Calculated properties

HfIrAu [F-43m]; DFT-PBE; magnetic moment 0.00 μB per atom
monoclinic Hf1 Nb1 O6 Sr2 [P2₁/c], bands: r2scan, kelvin: 600; r2SCAN+DMFT on the frontier bands at 600 K; instantaneous local moment along one axis by DMFT on the frontier bands 1 μB
Sr4Fe4O11 [Pmm2]; DFT-r2SCAN; computed least direct gap 1.11 eV
tetragonal Nb5 Ni4 P4 [I4/m]; DFT-r2SCAN; volume 13.3 Å³ per atom